Simulation summary

compound	functional	internuclear separation of the reacting Si–I bond in the first reactant [Å]	Mayer bond index for the Si-I bond that reacts in the first reactant	Si Hirshfeld charge (first reactant) [e]	R_H–N (reacting bond in reactant 2) [Å]	MBO of the reacting H–N bond in reactant 2
gas-phase formation of SiH₂INHNH₂ and HI from SiH₂I₂ and N₂H₄ by protonolysis	ωB97X-D3(BJ)	2.41	1.18	0.24	1.02	0.99